Calculated properties

Within r2SCAN+rVV10//rev-vdW-DF2, *BCl2 → *BCl + *Cl over Ru(0001) (remark: not checked against measurements) is found to have a reaction energy for separately adsorbed reactants and products of -1.08 eV.

Within RPBE//rev-vdW-DF2, the reaction H2* → 2 H* on Si-terminated Mo3Si(110) (remark: not checked against measurements) is found to have a reaction energy for separately adsorbed reactants and products of 0.30 eV.

Within ωB97M-V//r2SCAN+rVV10, the reaction Ru(acac)2(CO)2 → Ru(acac)2(CO)* + CO (Ru(acac)2(CO)2 = bis(acetylacetonato)dicarbonylruthenium) on amorphous SiO2 with 4.1 OH per nm² (1.45 nm² cell) (remark: not checked against measurements; one patch of a glass that a learned potential made; the slab has a lower form) is found to have a reaction energy from the separated reactants to the adsorbed products of -0.33 eV, a ΔE_rxn (separated reactants → separated products) of -0.11 eV and a by-product desorption energy of 0.22 eV.

Within optB88-vdW//r2SCAN+rVV10, the reaction Mo-[C5H13O2Si]* + MoO2Cl2 → Mo-MoOCl2(O[C5H13O2Si])* at a full inhibitor layer of trimethoxy(propyl)silane (bound by Si(nPr)(OMe)3 → SiC5H13O2* + CH2O* + ½ H2; 2.0 per nm²) on bare Mo(110) slab (in-plane cell area 1.54 nm²) (remark: not checked against measurements) is found to have a reaction energy from the separated reactants to the adsorbed products of -1.88 eV.